Ca2Ir3Rh (R-3m) by OFR2 → formation energy per atom -0.46 eV/atom
Ca2ZnNBi (P4/mmm) by DFT (PBEsol) → calculated bandgap 0.00 eV
Au3Ag2In3 (C2/m), neutral Ag interstitial (Ag_{i}), vs. pure elements, 24 atoms/cell by DFT-LDA (remark: doubtful: it includes the strain energy of another functional's geometry) → defect formation energy -0.04 eV
HfPt4Se10 (P-3m1), neutral missing Se atom (v_{Se}) (site 3 of 5), vs. pure elements, 45 atoms/cell by HSE06+D3(BJ) (remark: doubtful: it includes the strain energy of another functional's geometry) → defect formation energy 2.50 eV